{"formula": "amorphous gallium-zinc oxide (1:1 Ga:Zn)", "case": "O atom (bonded to 2 Ga and 1 Zn at 1.80 to 1.98 Å), defect-free, quenched sample 4", "xc": "HSE06 on r2SCAN geometries", "remark": "such values missed their lab check; a learned potential made the glass", "C_Q(¹⁷O) [MHz]": 4.79}
{"formula": "a-In–Ga–Zn–O with cation ratio In:Ga:Zn = 2:1:1", "case": "O atom (bonded to 3 In and 1 Zn at 1.95 to 2.22 Å), defect-free, quenched sample 8", "xc": "HSE06 on r2SCAN geometries", "remark": "such values missed their lab check; a learned potential made the glass", "C_Q(¹⁷O) [MHz]": -3.00}
{"formula": "amorphous indium-gallium oxide (3:1 In:Ga)", "case": "O atom (bonded to 4 In; 2.72 Å from the defect) at an O vacancy with one H 3.2 Å away (charge -1; as H on metal; the missing O was bonded to 4 In; the metals nearest to the vacant site are In at 1.8 Å, In at 1.8 Å, In at 2.4 Å, In at 3.8 Å and In at 3.8 Å)", "xc": "LAK on r2SCAN geometries", "remark": "such values missed their lab check; a learned potential made the glass; metals trap two of the electrons, and in HSE06 such forms are almost never as stable as charge +1", "C_Q(¹⁷O) [MHz]": 0.74}
{"formula": "a-In–Ga–Zn–O with cation ratio In:Ga:Zn = 1:1:2", "case": "O atom (bonded to 2 In and 2 Zn; 3.18 Å from the defect) at an O vacancy holding one H (charge +1; as H on metal; the missing O was bonded to 2 In and 2 Zn; nearest metals Zn at 1.7 Å, In at 2.2 Å, In at 2.5 Å, Zn at 2.7 Å and Ga at 3.2 Å)", "xc": "HSE06 on r2SCAN geometries", "remark": "such values missed their lab check; a learned potential made the glass", "C_Q(¹⁷O) [MHz]": 2.21}
{"formula": "a-In–Ga–Zn–O with cation ratio In:Ga:Zn = 1:2:1", "case": "O atom (bonded to 1 In, 1 Ga and 1 Zn at 1.81 to 2.14 Å), defect-free, quenched sample 7", "xc": "HSE06 on r2SCAN geometries", "remark": "such values missed their lab check; a learned potential made the glass", "C_Q(¹⁷O) [MHz]": 5.62}
{"formula": "amorphous indium-zinc oxide (2:1 In:Zn)", "case": "O atom (bonded to 4 In; 3.26 Å from the defect) at interstitial H (charge -1; as H on metal; nearest metals In at 1.8 Å, In at 1.9 Å, Zn at 2.6 Å, In at 3.2 Å and Zn at 3.5 Å)", "xc": "HSE06 on r2SCAN geometries", "remark": "such values missed their lab check; a learned potential made the glass; usually not the lowest form at this charge", "C_Q(¹⁷O) [MHz]": 1.63}
{"formula": "amorphous gallium-zinc oxide (1:5 Ga:Zn)", "case": "O atom (bonded to 4 Zn at 1.91 to 2.05 Å) (the higher in coupling of 2 such), defect-free, quenched sample 6", "xc": "HSE06 on r2SCAN geometries", "remark": "such values missed their lab check; a learned potential made the glass", "C_Q(¹⁷O) [MHz]": 3.09}
{"formula": "amorphous indium-zinc oxide (1:3 In:Zn)", "case": "O atom (bonded to 1 In and 3 Zn; to 1 In and 2 Zn without the defect; 3.52 Å from the defect) at interstitial H (charge -1; as a hydroxyl; nearest metals Zn at 2.2 Å, Zn at 2.4 Å, Zn at 2.5 Å, Zn at 2.5 Å and Zn at 2.6 Å)", "xc": "r2SCAN", "remark": "such values missed their lab check; a learned potential made the glass; it may ionize in a larger cell; metals trap two of the electrons, and in HSE06 such forms are almost never as stable as charge +1", "C_Q(¹⁷O) [MHz]": -2.51, "electric-field-gradient (EFG) asymmetry η": 0.57}